Simulation summary

rock salt LiCl
functional: DFT-PBE
a-axis length: 5.145 angstrom
calculated density: 2.068 g/cm³
avg. NN distance rNN: 2.572 angstrom
closest atom–atom distance: 2.572 angstrom
lab value: a = 5.13 Å (cF8), density 2.068 g/cm³ (rock salt, 295 K, X-ray density)

MgCdZn2O4 in Pm
functional: DFT-PBEsol
a-axis length: 5.666 angstrom
unit cell dimension b: 3.316 angstrom
c: 5.714 angstrom

Y2ScInN4 in R3m
functional: DFT-PBE
a-axis length: 3.387 angstrom
c: 32.60 angstrom

Ge9Si5 in Cm
functional: DFT-PBEsol
a-axis length: 6.832 angstrom
unit cell dimension b: 3.944 angstrom
c: 22.63 angstrom

HfPtS4 in P2/m, sheet, 1 layer
functional: rev-vdW-DF2
a-axis length: 3.587 angstrom
unit cell dimension b: 5.899 angstrom

ScLiSn in F-43m, Cd_Li, site fraction 1/8
functional: DFT-PBE
a-axis length: 6.375 angstrom
average nearest-neighbor distance at the 8-coordinate dopant site: 2.871 angstrom
relative variation of the volume per atom: 2.259 %

MgAl in P2/m
functional: DFT-PBEsol
a-axis length: 5.116 angstrom
unit cell dimension b: 2.979 angstrom
c: 7.687 angstrom
calculated density: 2.209 g/cm³
avg. NN distance rNN: 2.897 angstrom
lattice angle β of the conventional cell: 99.22 degrees

Si2CGe in R3m
functional: DFT-PBE
a-axis length: 3.459 angstrom
c: 17.95 angstrom
calculated density: 3.773 g/cm³
avg. NN distance rNN: 2.050 angstrom
closest atom–atom distance: 1.918 angstrom

Co3NiSi8 in Cmmm
functional: DFT-PBE
a-axis length: 7.585 angstrom
unit cell dimension b: 10.75 angstrom
c: 3.796 angstrom

CoPdSi2 in P21
functional: DFT-PBE
a-axis length: 4.640 angstrom
unit cell dimension b: 4.663 angstrom
c: 4.654 angstrom
calculated density: 7.309 g/cm³
avg. NN distance rNN: 2.400 angstrom
lattice angle β of the conventional cell: 91.84 degrees

4H-SiC, In_Si (site 2 of 2), site fraction 1/16
functional: DFT (r2SCAN)
a-axis length: 3.103 angstrom
c: 10.23 angstrom
average nearest-neighbor distance at the 4-coordinate dopant site: 2.119 angstrom
relative variation of the volume per atom: 3.183 %

WMoN in I41md
functional: DFT-PBEsol
a-axis length: 4.236 angstrom
c: 7.931 angstrom